Crystal, Symmetry, System, experiment, Theory, Calculated minimum direct band gap [eV]
rock-salt CaTe, -, -, -, hybrid DFT (HSE06), 3.541
BeTe, "F-43m, cubic", at a pressure of 2 GPa, BeTe (F-43m) at ambient pressure: smallest direct gap 4.2 eV, GW (G₀W₀@PBE), 4.687